First-principles data

C on Si's site with added F near the interface of nitrided SiO2 on the polar faces of 4H-SiC, depth 3.2 Å into 4H-SiC measured from interface 1, the (0001) Si face of 4H-SiC facing nitrided SiO2 / HISS (remark: one site in one model; the same calculation in HSE06 missed its lab check) / thermodynamic charge-state transition energy (0/-1) measured from the valence band top of 4H-SiC 2.98 eV